According to SCAN0, HfS3 (hafnium trisulfide) (P21/m) has a computed Eg of 2.84 eV. In experiments on HfS3 (P21/m), the optical gap is 2.8 eV (ZrSe3 type, optical absorption).